[DFT (r2SCAN)] Rh3Ga4 [R-3m]: states at the Fermi level per eV per atom of its element (Rh 4d) = 0.58, states at the Fermi level per eV per atom of its element (Ga 4s) = 0.042, states at the Fermi level per eV per atom of its element (Ga 4p) = 0.27